Calculated properties

PBEsol run on IrNa4O4 [I4/m, tetragonal], P = 10 GPa (remark: without LO-TO splitting) finished: top optical phonon = 756 cm-1
PET-OMAD-S (machine-learned potential) run on AlGa5P6 [P3m1, trigonal] finished: volume = 20 Å³/atom
r²SCAN run on ordered InP0.375As0.625 [Pm, monoclinic], -1% equibiaxial strain in (001) finished: energy relative to the unstrained cell = 2.354 meV/atom, mean in-plane stress, positive in tension = -1.360 GPa
LDA run on In2SeS [Cm], Cm order with 50% unlike pairs (remark: doubtful: it includes the strain energy of another functional's geometry) finished: energy relative to the Cm order with 39% unlike pairs = -0.723 meV/atom
LDA run on titanium orthosilicate [Cmmm, orthorhombic] finished: volume = 9 Å³/atom
PBEsol run on germanium(II) sulfide, nanosheet, biaxially strained in plane by +1.5% finished: energy relative to the unstrained cell = 3.390 meV/atom, mean in-plane stress, positive in tension = 0.922 N/m
PW91 run on hafnium dioxide, nanosheet finished: computed smallest direct gap = 5.107 eV
PBE+D3(BJ) run on SnMoSe4 [P21/m], +4.5% shear strain between [010] and [100] finished: density of states within about 0.4 eV of the Fermi level = 0.356 states/eV per atom, energy relative to the unstrained cell = 5.912 meV/atom, shear stress = 1.810 GPa
PBE run on 2H-NbLiS2 finished: static permittivity = 15
PET-OMat-S (machine-learned potential) run on ordered Ga2.5Al2.5C3As [P3m1, trigonal], +1% equibiaxial strain in (0001) finished: volume = 14 Å³/atom
LDA run on spinel magnesium thiochromite finished: largest spin moment on one atom = 2.972 μB
PET-MAD-S 1.6 (machine-learned potential) run on SiGe [P-3m1], on the lattice of SiSn finished: bulk modulus = 27 GPa